PBE run on PtNi3Ge4 (#11) finished: computed energy band gap = 0.00 eV